Calculated properties

r²SCAN molecular dynamics run on restructured model of amorphous Si3N4 containing NH2 and NH, one impact of a neutral 25 eV Ne atom, incident along the normal, on a line that passes 1.12 Å from N 4.2 Å below the top and 0.41 Å from Si 5.2 Å below the top, slab at 0 K (remark: one trajectory, not a mean; a learned potential made the glass) finished: largest recoil energy imparted to any one hydrogen atom of the target = 0.35 eV